As measured, KNbO3 (Amm2) has a refractive index of 2.1683 (single crystal, at 633 nm, along c). As measured, KNbO3 (perovskite, Amm2) has a refractive index of 2.33 (single crystal, at 514 nm, in the basal plane, 298 K). We ran r2SCAN meta-GGA on rhombohedral perovskite potassium niobate and found that its refractive indices for light polarised (across c) is 2.239 and its refractive indices for light polarised (along c) is 2.142.
We ran r2SCAN meta-GGA on YVO₂(SeO₃)₂ in Aem2, #39 and found that its refractive indices for light polarised (along a) is 2.028, its refractive indices for light polarised (along b) is 2.478 and its refractive indices for light polarised (along c) is 1.926.
We ran r2SCAN meta-GGA on AgB3O5 in Pna21 and found that its refractive indices for light polarised (along a) is 1.818, its refractive indices for light polarised (along b) is 1.836 and its refractive indices for light polarised (along c) is 1.773.
When BaGa₂SiS₆ in P1, #1 is calculated with r2SCAN meta-GGA, the refractive indices for light polarised (at θ = 36° from z and φ = −112° from x) is 2.233, the refractive indices for light polarised (at θ = 89° from z and φ = −21° from x) is 2.238 and the refractive indices for light polarised (at θ = 54° from z and φ = 70° from x) is 2.294.
When Sr2InSbS5 in Cmc21 is calculated with r2SCAN meta-GGA, the refractive indices for light polarised (along a) is 2.775, the refractive indices for light polarised (along b) is 2.484 and the refractive indices for light polarised (along c) is 2.515.
We ran r2SCAN meta-GGA on Zn₃GaRhO₆ in R3m, #160 and found that its refractive indices for light polarised (across c) is 2.322 and its refractive indices for light polarised (along c) is 2.092.
We ran r2SCAN and r2SCAN+rVV10 on Ge3Te2Se in P3m1 and found that its refractive indices for light polarised (across c) is 6.004 and its refractive indices for light polarised (along c) is 5.345.
When CaZnO₂ in P3₁21, #152 is calculated with r2SCAN meta-GGA, the refractive indices for light polarised (across c) is 1.903 and the refractive indices for light polarised (along c) is 1.909.